half-Heusler HfCoBi(110) slab, no spin | r2SCAN meta-GGA | ionization potential: 4.12 eV
Ga1 La1 O3 (Imma) | HSE06 hybrid DFT | calculated band gap: 5.21 eV [experiment: Ga1 La1 O3 (orthorhombic perovskite, Pnma): band gap = 4.4 eV]
As1 Cd2 P3 Si2(30-1) slab (C2) | the study of adsorption in HSE06 (starting from r2SCAN's structures) | adsorption energy of CO by HSE06: -0.33 eV
Ag3SbS4 (Pmn21) | DD-r2SCANH with spin-orbit coupling | calculated band gap: 1.26 eV
P1 Ti1 V1(101) slab (Pnma) | r2SCAN meta-GGA | surface energy: 2.42 J/m²
Ga1 Hf1 Ni1(11-21) slab (P-62m) | the study of adsorption in HSE06 (starting from r2SCAN's structures) | adsorption energy of H by HSE06: -1.196 eV
Li7AsN4 (P-43m) | r2SCAN meta-GGA | energy of formation: -0.55 eV per atom
Ca7 Mn1 O16 V8 (C2) | HSE06 hybrid DFT | net moment: 0.16 μB per atom
ScHfN2 (R-3m) | DFT (PBEsol) | calculated band gap: 0.00 eV
zinc-blende CdS (F-43m) | r2SCAN+rVV10 | bulk modulus: 63 GPa [experiment: CdS (P63mc): bulk modulus = 64.3 GPa]
Ag1 Ga3 Y3(100) slab (C2/m) | r2SCAN meta-GGA | work function: 3.25 eV
Hf1 Na4 Se4 (P4_2/nmc), face: (0 0 1) | r2SCAN+rVV10, with faces that a learned potential relaxed and DFT didn't | formation energy of a 5 nm particle, from slabs that a learned potential relaxed and DFT didn't: -1.285 eV per atom